Calculated properties

a mean-field microkinetic model on optB88-vdW//rev-vdW-DF2 (worse than guessing on published processes) predicts that thermal ALD of Rh on Rh(111) from Rh(acac)3, then chd (doses: 10 Pa for 2 s then 100 Pa for 10 s, with 5 s purges, acac: acetylacetonate, chd: 1,3-cyclohexadiene) (remark: this model missed its lab check; the model has no sink for the precursor's carbon, so any that stays limits growth; no growth of Rh, with solid C favoured; that may be false, as this functional puts deposition too far uphill; not yet steady) has a net Rh growth per cycle (100 °C) of 0.0097 atoms/nm².